We ran optB86b-vdW on a bilayer of HfSSe (Se-Hf-S from the bottom) on HfSSe (S-Hf-Se from the bottom) sliding from AbC AcB to AbC BaC stacking (registry given bottom first, anions in caps) (remark: the same calculation in r2SCAN+rVV10 missed its lab check; sensitive to the choice of valence shells) and found that its domain wall width w_shear (FK model) is 4.39 nm. We ran r2SCAN+rVV10//rev-vdW-DF2 on C6H6(ads) on the mixed Si–Ti termination of C54-TiSi2(131) (unit cell edges a < b < c) (remark: the same calculation in rev-vdW-DF2 missed its lab check) and found that its binding energy to the surface (negative if bound) is -1.47 eV and its formation energy ΔEf with respect to gaseous CH4 and H2 is 5.80 eV.